Calculated properties

r2SCAN+rVV10 gives the band of the bend of CH bonded to two C and Ru (mixed with the Si-O stretch of OH bonded to Ru and Si; the 5th highest in wavenumber of 5 such; 6 modes per cell) at the reacting site after the step O-H* + RuCp2 → O-Ru(C5H5)* + CpH on OH-terminated α-cristobalite SiO2(101) with 4.9 single Si-OH groups per nm² (1.6 nm² cell) (remark: such values missed their lab check in r2SCAN+rVV10; the product may have lower forms) a lowest harmonic normal-mode frequency within the band of 818 cm⁻¹ and a harmonic vibrational frequency of the band's highest mode of 903 cm⁻¹.
r2SCAN+rVV10 predicts that the band of the bend of SiH bonded to three Si (8 modes per cell) at the reacting site before the step Si-H* + Mo(NtBu)2(NMe2)2 → Si-Mo(NtBu)2(NMe2)* + HNMe2 on H-terminated Si(100)-(2×1) (one H per dimer atom) (1.2 nm² cell) has a lowest harmonic normal-mode frequency within the band of 599 cm⁻¹ and a harmonic vibrational frequency of the band's highest mode of 634 cm⁻¹.